Calculated properties

We ran HSE06 on a Hf atom (bonded to 6 O at 1.98 to 2.21 Å; 2.1 Å from the defect's centre; 6.8 Å into the amorphous HfO2 from the interface) at an O vacancy (charge +2; 6.6 Å into the amorphous HfO2 from the interface) in a stack of HfO₂ on (001) silicon (remark: one small model of the interface) and found that its ground-state intrinsic atomic orbital charge q_IAO of Hf is 1.56 e.